MACE-MPA-0 (machine-learned potential) predicts that MgCd<sub>2</sub>Zn<sub>2</sub>S<sub>5</sub> in R3m has a ΔH<sub>f</sub> of -0.84 eV atom⁻¹. DFT-PBE gives Ca4Te3Se in Pm-3m a ΔH<sub>f</sub> of -1.72 eV atom⁻¹. DFT-PBE predicts that Zn2SbBr in R-3m has a ΔH<sub>f</sub> of -0.15 eV atom⁻¹. DFT (r2SCAN) gives Sr<sub>2</sub>TiGeO<sub>6</sub> in Fm-3m a ΔH<sub>f</sub> of -2.98 eV atom⁻¹. RPBE predicts that RbLiTa<sub>2</sub>O<sub>6</sub> in P4/mmm (remark: doubtful: it includes the strain energy of another functional's geometry) has a ΔH<sub>f</sub> of -2.34 eV atom⁻¹. DFT (r2SCAN) predicts that Ba<sub>2</sub>FeTaO<sub>6</sub> in P4/mmm (remark: doubtful: it includes the strain energy of another functional's geometry) has a ΔH<sub>f</sub> of -2.92 eV atom⁻¹. MACE-MPA-0 (machine-learned potential) gives a free-standing 2D crystal of MgI<sub>2</sub> a ΔH<sub>f</sub> of -1.23 eV atom⁻¹. r²SCAN+D3(BJ) gives MgSnN<sub>2</sub> in P3m1 a ΔH<sub>f</sub> of -0.43 eV atom⁻¹.